Calculated properties

Formula, Space group, System, Functional, Remark, Result, observed
Ru5V2W, "Fmm2, orthorhombic", -, r2SCAN meta-GGA, -, electron-phonon coupling constant λ 0.889; electrons' mean free path at 300 K 2.411 nm, -
PtCd3, Pmmm, -, r2SCAN meta-GGA, -, electron-phonon coupling constant λ 0.375; electrons' mean free path at 300 K 14.13 nm, -
Ni3MgB, "Pm-3m, cubic", -, r2SCAN meta-GGA, -, electron-phonon coupling constant λ 0.786; electrons' mean free path at 300 K 2.562 nm, -
Al4CuPdY2, "Amm2, orthorhombic", -, r2SCAN meta-GGA, -, electron-phonon coupling constant λ 0.212; electrons' mean free path at 300 K 11.61 nm, -
AlGaPd, "F-43m, cubic", -, r2SCAN meta-GGA, doubtful: two programs disagree under PBEsol, electron-phonon coupling constant λ 0.552, -
RhTi, "Cmmm, orthorhombic", -, DFT (PBEsol), -, electron-phonon coupling constant λ 0.796; electrons' mean free path at 300 K 3.219 nm, -
Y2NiZnSi2, Pmm2, -, r2SCAN meta-GGA, -, electron-phonon coupling constant λ 0.372; electrons' mean free path at 300 K 5.913 nm, -
BaSrTa2O6, P4/mmm, +1.2% shear strain between [001] and [110], r2SCAN meta-GGA, -, electron-phonon coupling constant λ 0.237; electrons' mean free path at 300 K 15.50 nm, -
face-centered cubic platinum, -, "(110) biaxial strain, ε∥ = +1%, ε⊥ = 0", DFT (PBEsol), -, electron-phonon coupling constant λ 0.570; electrons' mean free path at 300 K 5.423 nm, "unstrained Pt (Fm-3m): electron–phonon coupling constant 0.6 (empirical, from tunnelling, Tc and specific heat)"
LiSr2Si, "Amm2, orthorhombic", fixed Sr2CuSi cell, r2SCAN meta-GGA, -, electron-phonon coupling constant λ 0.553; electrons' mean free path at 300 K 2.760 nm, -
Al4Ni3Ru, "Im-3m, cubic", -, r2SCAN meta-GGA, -, electron-phonon coupling constant λ 0.241; electrons' mean free path at 300 K 10.38 nm, -
CaIrCu, Imma, on the lattice of CaIrPd, DFT (PBEsol), -, electron-phonon coupling constant λ 0.632; electrons' mean free path at 300 K 4.538 nm, -
alpha-titanium, "P6_3/mmc, hexagonal", (10-10) in-plane biaxial strain of +1%, r2SCAN meta-GGA, -, electron-phonon coupling constant λ 0.559; electrons' mean free path at 300 K 2.843 nm, "unstrained Ti (P63/mmc): electron–phonon coupling constant 0.38 (by McMillan's formula, from Tc and Debye temperature, mu* = 0.13)"
Ir2W, "Cmcm, orthorhombic", fixed WNi2 cell, r2SCAN meta-GGA, -, electron-phonon coupling constant λ 0.302; electrons' mean free path at 300 K 11.36 nm, -
AlZnY2, "P4/mmm, tetragonal", -, r2SCAN meta-GGA, doubtful: two programs disagree under PBEsol, electron-phonon coupling constant λ 0.322, -
fcc copper, -, -, DFT (PBEsol), -, electron-phonon coupling constant λ 0.119; electrons' mean free path at 300 K 41.13 nm, electron–phonon coupling constant 0.08 (femtosecond pump-probe reflectivity)